Calculated properties

| Compound | Symmetry | System | Functional | Remark | Result |
|---|---|---|---|---|---|
| Ca₃Mg₄La(1 1 0) surface | P4/mmm | slab thickness = 11.1 Å | HSE06 | - | electronic density of states near the Fermi level (within about 0.2 eV) 0.781 states/eV per atom |
| Ca₂WO₅ | C2 | - | PBEsol | - | low-frequency dielectric constant 10 |
| MgCd₅S₄Te₂ | Cm | Zn-for-Cd substitution (site 3 of 5), 1 out of 15 | HSE06 | - | computed largest eigenvalue gap in the neighborhood of the Fermi level 1.730 eV; computed occupied-unoccupied gap 1.730 eV |
| Sr2InRh3Sn4 | P-4m2 | neutral Sn vacancy (site 2 of 3), 30-atom cell | r2SCAN+SOC | - | electronic density of states near the Fermi level (within about 0.4 eV) 0.590 states/eV per atom |
| Pd₂Te(0 0 1) surface | I4/mmm | slab thickness = 16.5 Å | vdW-DF3-opt2 | - | work function Φ 4.7 eV |
| Sr₅Ca₃Ni₂S₁₂ | R32 | - | HSE06 | doubtful: two programs disagree under PBEsol | harmonic mean of the directional hole effective masses 0.676 m_e |
| YRu₄Sn₆ | I4̄2m | Si-for-Sn substitution (site 1 of 2), 1 out of 18 | r²SCAN | - | cell parameter a 6.800 Å; cell length c 9.850 Å; average of the 4 shortest interatomic distances from the doping site 2.498 Å; per-atom volume change ΔV/V_0 -1.429 % |
| NiCuSn₂ | P3̄m1 | Al-for-Sn substitution, 1 out of 18 | PBEsol | - | electronic density of states near the Fermi level (within about 0.4 eV) 0.402 states/eV per atom |
| K₂Au₂ZrTe₄ | C222 | - | HSE06 | - | mass density 5.952 g/cm3; average nearest-neighbor distance ⟨d_NN⟩ 2.985 Å; cell parameter a 6.382 Å; lattice parameter b 14.71 Å; cell length c 6.381 Å; average nearest-neighbor distance around Au (CN = 4) 2.784 Å |
| PdNi₄Cu₄(0 0 1) surface | I4/mmm | slab thickness = 3.5 Å | r²SCAN | - | highest spin magnetic moment among all atomic sites 0.762 μB |
| CoRhF₆(112̄0) surface | R3̄ | slab thickness = 9.9 Å | HSE06 | doubtful: it includes the strain energy of another functional's geometry | surface energy γ 0.3 J/m2 |
| Ti3FeRh2 | P4/mmm | (110) surface, 4.1 Å film | r2SCAN+rVV10 | - | surface energy γ 2.4 J/m2 |
| KNa₂BO₃ | Pmmn | Sr-for-Na substitution, 1 out of 8 | r2SCAN+D4 | - | computed largest eigenvalue gap in the neighborhood of the Fermi level 3.195 eV; computed occupied-unoccupied gap 0.000 eV |
| Pt₅S₅Se₃Te₂ | P3m1 | Bi-for-Se substitution (site 1 of 3), 1 out of 9 | MS-PBEl | doubtful: it includes the strain energy of another functional's geometry | substitutional energy 0.8 eV |
| V₂Ta₃Nb₂C₇ | R3m | O-for-C substitution (site 3 of 7), 14.3% O substitution | PBEsol+DMFT | - | largest lasting magnetic moment of any d shell in the paramagnetic regime 0.544 μB; max. instantaneous d moment 1.912 μB |
| Ti4C3As | P63/mmc | B substituting for C (site 1 of 2), 16.7% B | HSE06 | - | electronic density of states near the Fermi level (within about 0.4 eV) 0.279 states/eV per atom |
| Zn₂SnSe₂S₂ | P2 | - | r²SCAN | - | harmonic mean of the directional hole effective masses 0.382 m_e; median optical transition energy E_med 5.667 eV; ΔH_mix relative to Zn₂SnSe₄ (P4̄2m) and Zn₂SnS₄ (P4̄2m) 5.619 meV per atom |
| Au5In | P4/mmm | - | PBEsol+D3(BJ) | - | electronic density of states near the Fermi level (within about 0.4 eV) 0.330 states/eV per atom |
| Nb2Ru3Al | P4/mmm | (101) surface, 11.7 Å film | optB86b-vdW | - | work function Φ 3.9 eV |
| La₂Pd₄GaAs₃ | C222 | Ag-for-Pd substitution (site 3 of 3), 1 out of 12 | r²SCAN | - | electronic density of states near the Fermi level (within about 0.4 eV) 0.436 states/eV per atom |
| pyrite-type PbO₂ | - | Hf-for-Pb substitution, 1 out of 8 | LDA | - | computed occupied-unoccupied gap 0.000 eV |
| NbRhAl₂ | - | (110) film, ≈8-Å-thick layer with the outermost Al substituted by Co, indices in the ordered crystal's lattice basis | BLYP | - | electronic density of states near the Fermi level (within about 0.2 eV) 1.101 states/eV per atom; spin polarization near the Fermi level -4.97 %; highest spin magnetic moment among all atomic sites 0.315 μB |
| La6CuSe5 | C2/m | - | PBEsol | - | bulk modulus K 73 GPa |
| SrIrCoB2 | I-4m2 | (100) surface, 7.5 Å film | HSE06 | - | work function Φ 3.9 eV |